aqueous Ti-O scission with H<sub>2</sub>O<sub>2</sub> as the etching species (no O-O cleavage, Ti(OH)<sub>3</sub>-OTi(OH)<sub>3</sub> cluster for TiO<sub>2</sub>), pathway with the entering group first bound to the metal, at 1 M etchant with 3 more explicit waters by LC-ωPBE-D3(BJ)/SMD//B3LYP-D4 (remark: this method missed its lab check; includes the metal's uptake of water; the metal may hold too few waters; forms with a further bridge, which can be much lower, were left out) => ΔG(separated reactants → Int3, 25 °C) with the bond unbroken and a new metal-bound group other than H₂O -23.7 kJ/mol, relative Gibbs energy of TS4 (hydrogen transfer, 25 °C, separated reactants taken as zero) 15.9 kJ/mol, Gibbs energy of the fourth intermediate relative to the separated reactants (with the bond whole and a new group other than water on the metal, 25 °C) -15.0 kJ/mol, G(TS5, Ti–O cleavage) − G(separated reactants) at 25 °C 21.6 kJ/mol, Gibbs free energy of the product complex relative to the separated reactants at 25 °C -1.6 kJ/mol
aqueous cleavage of the Ge-N bond of Ge(OH)3-NHGeH3 (a cluster model of germanium oxynitride) by OH⁻, 3 additional explicit water molecules, 1 M etchant, associative mechanism by r2SCAN-D4/SMD//B3LYP-D4 (remark: this method missed its lab check) => Gibbs free energy change for forming the third intermediate (adduct) from the isolated reactants at 25 °C -3.3 kJ/mol, Gibbs free energy of the fourth transition state (Ge-N bond cleavage) relative to the separated reactants at 25 °C 4.5 kJ/mol, Gibbs free energy of the product complex relative to the separated reactants at 25 °C -25.2 kJ/mol
Sc-O bond breaking by HF<sub>2</sub>⁻(aq) in Sc<sub>2</sub>O<sub>3</sub> modeled as a Sc(OH)<sub>2</sub>(H<sub>2</sub>O)-OSc(OH)<sub>2</sub>(H<sub>2</sub>O) cluster, pathway with the entering group first bound to the metal, at 1 M etchant with 3 more explicit waters by ωB97M-V/SMD//B3LYP-D4 (remark: this method missed its lab check; includes the metal's uptake of water; the metal may hold too few waters; forms with a further bridge, which can be much lower, were left out) => ΔG(separated reactants → Int3, 25 °C) with the bond unbroken and a new metal-bound group other than H₂O -106.8 kJ/mol, Gibbs free energy of the fourth transition state (Sc-O bond cleavage) relative to the separated reactants at 25 °C -84.2 kJ/mol, Gibbs free energy of the product complex relative to the separated reactants at 25 °C -88.2 kJ/mol
HF-assisted hydrolysis of the Si–N bond in the silicon nitride cluster model SiF<sub>3</sub>-N(SiH<sub>3</sub>)<sub>2</sub> in aqueous solution, 3 additional explicit water molecules, 1 M etchant, associative mechanism by PBE0-D3(BJ)/SMD//B3LYP-D4 (remark: this method missed its lab check; a structure keeps a stray imaginary mode) => Gibbs free energy change for forming the third intermediate (adduct) from the isolated reactants at 25 °C -17.0 kJ/mol
the aqueous cleavage of the Si-O bond of Si(OSiH3)2(OH)-OSiH3 (a cluster model of SiO2) by NH3, 3 further explicit waters, etchant at 1 mol/L, associative path by LC-ωPBE-D3(BJ)/SMD//B3LYP-D4 (remark: this method missed its lab check) => Gibbs free energy change for forming the third intermediate (adduct) from the isolated reactants at 25 °C 93.1 kJ/mol, ΔG(INT4) vs. separated reactants (adduct, 25 °C) 94.1 kJ/mol, Gibbs free energy of the fourth transition state (Si-O bond cleavage) relative to the separated reactants at 25 °C 96.3 kJ/mol, Gibbs free energy of the product complex relative to the separated reactants at 25 °C 53.9 kJ/mol
aqueous cleavage of the Si-N bond of SiF3-N(SiH3)2 (a cluster model of silicon nitride) by NH2OH (by its O), 3 additional explicit water molecules, 1 M etchant, associative mechanism by ωB97M-V/SMD//B3LYP-D4 (remark: this method missed its lab check) => Gibbs free energy change for forming the third intermediate (adduct) from the isolated reactants at 25 °C 13.2 kJ/mol, Gibbs free energy of the fourth transition state (Si-N bond cleavage) relative to the separated reactants at 25 °C 22.4 kJ/mol, Gibbs free energy of the product complex relative to the separated reactants at 25 °C -37.5 kJ/mol
aqueous-phase Si–N bond scission via acidic hydrolysis with H<sub>3</sub>O⁺ at the Si(NH<sub>2</sub>)<sub>2</sub>-NH site of a Si(NH<sub>2</sub>)<sub>2</sub>NH(SiH<sub>2</sub>NH)<sub>2</sub> ring cluster representing silicon nitride, 3 additional explicit water molecules, 1 M etchant, associative mechanism by ωB97M-V/SMD//B3LYP-D4 (remark: this method missed its lab check) => Gibbs free energy change for forming the third intermediate (adduct) from the isolated reactants at 25 °C -54.8 kJ/mol, ΔG(INT4) vs. separated reactants (adduct, 25 °C) 14.1 kJ/mol, G(fifth intermediate, adduct) − G(separated reactants) at 25 °C -10.0 kJ/mol, free-energy change at 25 °C on going from the separated reactants to the sixth transition state (cleavage of the Si-N bond) -5.5 kJ/mol, Gibbs free energy of the product complex relative to the separated reactants at 25 °C -109.5 kJ/mol
Si-N cleavage reaction in silicon nitride wet etching by aqueous HF<sub>2</sub>⁻ (model cluster Si(NH<sub>2</sub>)<sub>2</sub>F-NHSiH<sub>3</sub>), 3 additional explicit water molecules, 1 M etchant, associative mechanism by LC-ωPBE-D3(BJ)/SMD//B3LYP-D4 (remark: this method missed its lab check) => Gibbs free energy change for forming the third intermediate (adduct) from the isolated reactants at 25 °C 5.2 kJ/mol, relative Gibbs energy of TS4 (hydrogen transfer, 25 °C, separated reactants taken as zero) 18.7 kJ/mol, ΔG(INT4) vs. separated reactants (adduct, 25 °C) 20.8 kJ/mol, G(TS5, Si–N cleavage) − G(separated reactants) at 25 °C 30.0 kJ/mol, Gibbs free energy of the product complex relative to the separated reactants at 25 °C -41.5 kJ/mol